Compound  Symmetry  Case  Method  Remark  Fermi contact term of the ¹¹⁹Sn hyperfine interaction [MHz]  A_dip(¹¹⁹Sn) (A∥ = A_iso + 2A_dip) [MHz]
rutile SnO2  P42/mnm, tetragonal  Ga substitutional on Sn next to a H interstitial defect (Ga_Sn–H_i), charge +1, spin 1/2, about C1 symmetry, nucleus: Sn with 6 O at 2.06 to 2.07 Å, 4.77 Å from the atom with the most spin  DD-PBE0 on HSE06 geometries  the isotropic part lacks core polarization  13.8  -0.83